DFT results

We ran r2SCAN+rVV10 on the reaction Si-C + HCl → Si-Cl + H-C of one molecule with one Si-C bond in a-SiCN:H with 39 at.% H (modeled as Si36N22C28H54) (at one 1.85 Å bond picked as typical, with the attacked Si bonded to 1 H, 1 N and 2 C, and the leaving C to 1 H and 3 Si at angles of 106°, 110° and 116° to the bond, in the product) (remark: the glass is a bond-switching model) and found that its interatomic distance from the attacked Si center to the leaving-group C is 2.78 Å, its Si···Cl separation of the attacked centre and the guest molecule's Cl is 2.11 Å, its Cl(molecule)–H(transferred) distance is 4.05 Å and its interatomic distance between the departing C and the migrating H is 1.08 Å.